| Crystal | Space group | Case | Functional | Remark | Result |
|---|---|---|---|---|---|
| ferroelectric orthorhombic HfO<sub>2</sub> | - | fluorine–hydrogen defect pair (F<sub>O</sub>–H<sub>i</sub>), ground-state structure at each charge state q | HSE06 | not checked against measurements | lowest eigenvalue of the elastic dipole tensor in charge state -2, with the Fermi level at the VBM (positive for lattice expansion) 1.7 eV; middle eigenvalue of the elastic dipole tensor, charge state -2, E<sub>F</sub> at the valence band maximum (positive for lattice expansion) 9.7 eV; largest eigenvalue of the defect force-dipole tensor at charge -2, with the Fermi level at the valence band edge (positive when the defect expands the lattice) 19.0 eV |
| quartz (SiO<sub>2</sub>) | P3<sub>2</sub>21, No. 154 | carbon–hydrogen defect pair (C<sub>O</sub>–H<sub>i</sub>), ground-state structure at each charge state q | HSE06 | not checked against measurements | lowest eigenvalue of the elastic dipole tensor in charge state +1, with the Fermi level at the VBM (positive for lattice expansion) -1.2 eV; middle eigenvalue of the elastic dipole tensor, charge state +1, E<sub>F</sub> at the valence band maximum (positive for lattice expansion) 0.6 eV; largest eigenvalue of the defect force-dipole tensor at charge +1, with the Fermi level at the valence band edge (positive when the defect expands the lattice) 3.3 eV |
| Ni | - | copper–vacancy defect pair (Cu<sub>Ni</sub>–V<sub>Ni</sub>), in the energetically most favorable arrangement on its migration route | RPBE | a rival form or path lies close; this method missed its lab check | P<sub>min</sub>, lowest principal value of the elastic dipole tensor P<sub>ij</sub> (P > 0 for expansion) -3.4 eV; second-largest principal component of the elastic dipole tensor (positive if the defect expands the lattice) -3.0 eV; maximum eigenvalue of the elastic dipole tensor P<sub>ij</sub> (positive = expansive) -2.8 eV |
| AlN | - | vacancy on the nitrogen sublattice (V<sub>N</sub>), ground-state structure at each charge state q | r2SCAN | the spin is unsure; not checked against measurements | lowest eigenvalue of the elastic dipole tensor in charge state -1, with the Fermi level at the VBM (positive for lattice expansion) -4.8 eV; middle eigenvalue of the elastic dipole tensor, charge state -1, E<sub>F</sub> at the valence band maximum (positive for lattice expansion) -0.6 eV; largest eigenvalue of the defect force-dipole tensor at charge -1, with the Fermi level at the valence band edge (positive when the defect expands the lattice) 10.9 eV |